formula, symmetry, case, theory, result
rock-salt HfC, Fm-3m, +2% biaxial strain in the (111) plane, DFT-r2SCAN, "density of states within about 0.2 eV of the Fermi level 0.126 states/eV per atom; energy relative to the unstrained cell 16.92 meV/atom; mean in-plane stress, positive in tension 10.49 GPa"
Sc2Ag3, I4/mmm, at 5 GPa, optB88-vdW, density of states within about 0.2 eV of the Fermi level 0.702 states/eV per atom
GdSnS, "P4/nmm, #129", -, DFT-PBEsol, formation energy -1.15 eV per atom
LaGaSi, C2/m, -, vdW-DF-cx, density of states within about 0.2 eV of the Fermi level 0.453 states/eV per atom